Calculated properties

a single Ag adatom on Ag(110) by RPBE (remark: the same calculation in r2SCAN+rVV10 missed its lab check on metal adatoms) => energy change on adsorbing an isolated atom on the surface (negative if bound) -1.868 eV
isolated Cl adatom on Pd(100) by DFT-PBEsol (remark: not checked against measurements) => energy change on adsorbing an isolated atom on the surface (negative if bound) -3.809 eV
a single W adatom on one layer of pseudomorphic Cu on Ir(111) by r²SCAN+rVV10 (remark: this method missed its lab check on metal adatoms; the adatom is metastable, as it's lower once it enters or rearranges the surface; it's partly embedded in the top layer; the added element's arrangement is assumed) => energy change on adsorbing an isolated atom on the surface (negative if bound) -5.286 eV
single Co adatom on Cu(100) with Ta in a quarter of its top layer by DFT-PBEsol (remark: the same calculation in r2SCAN+rVV10 missed its lab check on metal adatoms; the adatom is metastable, as it's lower once it enters or rearranges the surface; the adatom is partly embedded, or the surface buckles under it; the added element's arrangement is assumed) => energy change on adsorbing an isolated atom on the surface (negative if bound) -5.660 eV
a single Bi adatom on bare RuAl(110) by RPBE (remark: the same calculation in r2SCAN+rVV10 missed its lab check on metal adatoms) => energy change on adsorbing an isolated atom on the surface (negative if bound) -3.223 eV
single Mo atom adsorbed on a pseudomorphic Pd bilayer on W(110) by r²SCAN+rVV10 (remark: this method missed its lab check on metal adatoms; the adatom is metastable, as it's lower once it enters or rearranges the surface; the added element's arrangement is assumed) => energy change on adsorbing an isolated atom on the surface (negative if bound) -4.119 eV
Mg/1T-ZrS2 monolayer (single adatom) by HSE06+D3(BJ)//r²SCAN+rVV10 (remark: the same calculation in r2SCAN+rVV10 missed its lab check on metal adatoms; the program warned about an electronic state; may depend on the cell and k-mesh) => energy change on adsorbing an isolated atom on the surface (negative if bound) -1.764 eV
isolated Al adatom on Rh(110) by RPBE (remark: the same calculation in r2SCAN+rVV10 missed its lab check on metal adatoms) => energy change on adsorbing an isolated atom on the surface (negative if bound) -4.704 eV
a single Ni adatom on bare ZrN(100) by rev-vdW-DF2 (remark: the same calculation in r2SCAN+rVV10 missed its lab check on metal adatoms; the program warned about an electronic state) => energy change on adsorbing an isolated atom on the surface (negative if bound) -3.476 eV
lone Ge adatom on the H-terminated 4H-SiC(0001) surface, one H per top-layer Si by HSE06+D3(BJ)//r²SCAN+rVV10 (remark: not checked against measurements; the adatom is metastable, as it's lower once it enters or rearranges the surface; it has partly or wholly broken a bond of the surface) => energy change on adsorbing an isolated atom on the surface (negative if bound) -1.738 eV
isolated Hf adatom on Al(110) by DFT-PBEsol (remark: the same calculation in r2SCAN+rVV10 missed its lab check on metal adatoms; the adatom is metastable, as it's lower once it enters or rearranges the surface) => energy change on adsorbing an isolated atom on the surface (negative if bound) -5.876 eV
isolated Ti adatom on Os(0001) by DFT-PBEsol (remark: the same calculation in r2SCAN+rVV10 missed its lab check on metal adatoms) => energy change on adsorbing an isolated atom on the surface (negative if bound) -6.836 eV